GGA-PBEsol gives a (010)-oriented surface of orthorhombic Cd2SnO4 in Pbam (film thickness 5.0 Å) a VBM depth below vacuum of 5.7 eV.
HSE06 predicts that a free-standing 2D crystal of tetragonal CuCl in P42/ncm (4-layer) has a VBM depth below vacuum of 6.8 eV.
GGA-PBEsol predicts that a film, in (11-20) orientation, of SrCd2Sb2 (approx. thickness 9 Å, P instead of the outermost Sb) has a VBM depth below vacuum of 3.7 eV.
GGA-PBE predicts that a (110)-oriented surface of cubic Cs2GeF6 in Fm-3m (film thickness 9.7 Å) has a VBM depth below vacuum of 8.0 eV.
PBE+D3(BJ) predicts that a sheet of 3R-MoSSe in R3m (1 layer) (remark: doubtful) has a VBM depth below vacuum of 6.0 eV.
PBE+D3 predicts that a free-standing 2D crystal of Al3BN4 has a VBM depth below vacuum of 5.5 eV.
PBEsol+D3(BJ) gives a (100)-oriented surface of orthorhombic InAl2Sb3 in Imm2 (film thickness 8.9 Å) a VBM depth below vacuum of 4.7 eV.
LDA predicts that a free-standing 2D crystal of trigonal PtS2 in P-3m1 (2-layer) has a VBM depth below vacuum of 5.7 eV.